{"compound": "CuNb2Sb3", "space_group": "P-4m2", "system": "-1.5% uniaxial deformation along [001]", "method": "r2SCAN+SOC", "density of states within about 0.2 eV of the Fermi level [states/eV per atom]": 0.519, "energy relative to the unstrained cell [meV/atom]": 2.591, "uniaxial stress, positive in tension [GPa]": -2.936}
{"compound": "GePdTe", "space_group": "F-43m", "method": "DFT-PBEsol", "density of states within about 0.2 eV of the Fermi level [states/eV per atom]": 0.207, "mean Fermi velocity [10⁵ m/s]": 5.471, "shear modulus (Hill average) [GPa]": 23.52, "Young's modulus (Hill average) [GPa]": 65.28, "elastic constant C11 [GPa]": 136.8, "elastic constant C12 [GPa]": 76.93}
{"compound": "Sr2Cu2InSi", "space_group": "P4mm", "system": "on the lattice of Sr2Ir2InSi", "method": "vdW-DF2", "density of states within about 0.2 eV of the Fermi level [states/eV per atom]": 0.613}
{"compound": "BaCdCu2P2", "space_group": "P-3m1", "system": "constrained to the BaMgCu2P2 lattice", "method": "DFT (LDA)", "density of states within about 0.2 eV of the Fermi level [states/eV per atom]": 0.077}
{"compound": "AgAu3", "space_group": "Pmm2", "system": "under 1.5 GPa", "method": "r2SCAN-L", "density of states within about 0.2 eV of the Fermi level [states/eV per atom]": 0.318, "mean Fermi velocity [10⁵ m/s]": 10.99}
{"compound": "AlCu2Y", "space_group": "R-3m", "method": "HSEsol", "density of states within about 0.2 eV of the Fermi level [states/eV per atom]": 0.300, "mean Fermi velocity [10⁵ m/s]": 7.777}
{"compound": "AuCu4Hf", "space_group": "F-43m", "system": "constrained to the HfNi4Au lattice", "method": "BLYP", "density of states within about 0.2 eV of the Fermi level [states/eV per atom]": 0.514}
{"compound": "rhombohedral O3V2", "method": "vdW-DF-cx", "density of states within about 0.2 eV of the Fermi level [states/eV per atom]": 0.309, "spin polarisation near the Fermi level [%]": 21.83, "largest spin moment on one atom [μB]": 0.984, "experiment": "ordered moment = 1.2 μB (for V)"}
{"compound": "Au2BaMgZn", "space_group": "I-4m2", "method": "HSE12s+SOC", "density of states within about 0.2 eV of the Fermi level [states/eV per atom]": 0.391}
{"compound": "TiMoP2", "space_group": "P-3m1", "method": "HISS", "density of states within about 0.2 eV of the Fermi level [states/eV per atom]": 0.280, "mean Fermi velocity [10⁵ m/s]": 4.466}
{"compound": "S2W", "space_group": "R-3m", "method": "GFN1-xTB (tight binding)", "density of states within about 0.2 eV of the Fermi level [states/eV per atom]": 0.361, "mean Fermi velocity [10⁵ m/s]": 4.509}
{"compound": "AlBCr2", "space_group": "P63/mmc", "system": "+0.8% uniaxial deformation along [11-20]", "method": "r2SCAN+rVV10", "density of states within about 0.2 eV of the Fermi level [states/eV per atom]": 0.782, "energy relative to the unstrained cell [meV/atom]": 0.490, "uniaxial stress, positive in tension [GPa]": 2.016}
{"compound": "CoFe2NiPt2", "space_group": "P4mm", "method": "DFT-HSE06", "remark": "doubtful: the cell isn't fully relaxed", "density of states within about 0.2 eV of the Fermi level [states/eV per atom]": 0.353, "spin polarisation near the Fermi level [%]": -41.83, "largest spin moment on one atom [μB]": 3.511}
{"compound": "NiO2Pd", "space_group": "R-3m", "system": "biaxial ε∥ = -0.5%, (0001) plane", "method": "DFT (LDA)", "density of states within about 0.2 eV of the Fermi level [states/eV per atom]": 0.602, "mean Fermi velocity [10⁵ m/s]": 3.177, "energy relative to the unstrained cell [meV/atom]": 0.655, "mean in-plane stress, positive in tension [GPa]": -1.741}
{"compound": "In3Ru2Sc3", "space_group": "P-62m", "method": "r2SCAN+D3(BJ)+SOC", "density of states within about 0.2 eV of the Fermi level [states/eV per atom]": 0.638}
{"compound": "HfO4W", "space_group": "Imm2", "method": "SCAN+rVV10", "density of states within about 0.2 eV of the Fermi level [states/eV per atom]": 0.443}
{"compound": "InOScY2", "space_group": "P4/mmm", "method": "DFT (LDA)", "density of states within about 0.2 eV of the Fermi level [states/eV per atom]": 0.628}
{"compound": "AuCu2SbS4", "space_group": "I-42m", "system": "+2% uniaxial strain along [001], other dimensions held", "method": "MGGAC", "density of states within about 0.2 eV of the Fermi level [states/eV per atom]": 0.052}
{"compound": "PdNiAuIn", "space_group": "Pmmm", "method": "rev-vdW-DF2", "density of states within about 0.2 eV of the Fermi level [states/eV per atom]": 0.272}
{"compound": "Al3BaZn", "space_group": "I4mm", "method": "DFT-HSE06", "density of states within about 0.2 eV of the Fermi level [states/eV per atom]": 0.245, "shear modulus (Hill average) [GPa]": 43.00, "Young's modulus (Hill average) [GPa]": 101.7, "elastic constant C11 [GPa]": 103.4, "elastic constant C12 [GPa]": 15.07, "elastic constant C13 [GPa]": 38.24}
{"compound": "Cu3Al5", "space_group": "Amm2", "method": "DFT-HSE06", "density of states within about 0.2 eV of the Fermi level [states/eV per atom]": 0.240}
{"compound": "Ag3AsSe4", "space_group": "P-43m", "system": "biaxial ε∥ = -0.8%, (111) plane", "method": "PBEsol+SOC", "remark": "doubtful", "density of states within about 0.2 eV of the Fermi level [states/eV per atom]": 0.417}
{"compound": "Sc2HfPd", "space_group": "P4/mmm", "system": "on the lattice of Sc2HfCu", "method": "optB88-vdW", "density of states within about 0.2 eV of the Fermi level [states/eV per atom]": 1.229, "mean Fermi velocity [10⁵ m/s]": 2.714}
{"compound": "AsGe2LaPt", "space_group": "I4mm", "method": "AM05", "density of states within about 0.2 eV of the Fermi level [states/eV per atom]": 0.329}
{"compound": "CuLaYZn", "space_group": "P4mm", "system": "constrained to the LaYAuZn lattice", "method": "WC", "density of states within about 0.2 eV of the Fermi level [states/eV per atom]": 0.999, "mean Fermi velocity [10⁵ m/s]": 2.932}
{"compound": "AuCuY2", "space_group": "Fm-3m", "method": "SCAN", "density of states within about 0.2 eV of the Fermi level [states/eV per atom]": 0.530, "mean Fermi velocity [10⁵ m/s]": 5.067}
{"compound": "Ga2Ir", "space_group": "P-62m", "method": "optB88-vdW", "density of states within about 0.2 eV of the Fermi level [states/eV per atom]": 0.341}
{"compound": "CdHfScZn", "space_group": "P4mm", "system": "constrained to the ScHfZnIn lattice", "method": "DFT-HSE06", "density of states within about 0.2 eV of the Fermi level [states/eV per atom]": 0.483, "mean Fermi velocity [10⁵ m/s]": 4.638}
{"compound": "Al5PtTaTi", "space_group": "P4/mmm", "method": "DFT (LDA)", "density of states within about 0.2 eV of the Fermi level [states/eV per atom]": 0.749}
{"compound": "1T-Te2Ti", "system": "[1-100], [11-20] shear strain component = +4.5%", "method": "HSE06+D3(BJ)", "density of states within about 0.2 eV of the Fermi level [states/eV per atom]": 0.320, "mean Fermi velocity [10⁵ m/s]": 5.373, "energy relative to the unstrained cell [meV/atom]": 6.395, "shear stress [GPa]": 1.840}
{"compound": "Ti5Sn", "space_group": "Cmmm", "method": "DFT-HSE06", "density of states within about 0.2 eV of the Fermi level [states/eV per atom]": 0.660}
{"compound": "MgScTiCSn", "space_group": "Pmmm", "system": "+2.25% uniaxial strain along [010], other dimensions held", "method": "DFT-r2SCAN", "density of states within about 0.2 eV of the Fermi level [states/eV per atom]": 0.567, "energy relative to the unstrained cell [meV/atom]": 5.022, "uniaxial stress, positive in tension [GPa]": 4.046}